Calculated properties

HSE06 gives Cd2HgTe3 (Cc) a theoretical largest E$_{g}$ near the Fermi energy of 0.949 eV and a theoretical E$_{gap}$ (HOMO-LUMO) of 0.949 eV.
PBEsol gives neutral vanadium on the Al site in AlV$_{2}$N (R-3m) (28-atom cell, from the pure elements) a defect formation energy of -0.20 eV.
HISS+SOC predicts that the (100) surface of KHBr2 (I4/mcm) (7.3 Å film) has a CBM depth below vacuum of 1.72 eV.
r2SCAN gives a neutral O self-interstitial in ZnNa$_{2}$GeO$_{4}$ (Pc) (32-atom cell, from the pure elements) a defect formation energy of 1.52 eV.
HSE06 gives a neutral Sr vacancy defect in a sheet of CaSr$_{2}$I$_{6}$ (45-atom cell) a separation of the outermost nuclei along the surface normal of 3.847 angstrom, an average outward breathing displacement of the defect's nearest neighbours of -0.292 angstrom and a maximum host-atom displacement of 0.929 angstrom.
r2SCAN+D3(BJ) predicts that neutral Nb on the Hf site (site 1 of 3) in NbTa$_{3}$Hf$_{3}$C$_{7}$ (P1) (28-atom cell, from the pure elements) has a defect formation energy of 1.06 eV.
r2SCAN predicts that a Ni dopant on an Al site in zinc-blende aluminum nitride (1 in 27) has a net spin magnetic moment per cell of 3 μB and a maximum local spin moment of 1.741 μB.
r2SCAN gives barium orthothiophosphate (Ba$_{3}$P$_{2}$S$_{8}$) (P-3m1) an optical transition energy (median) of 6.992 eV.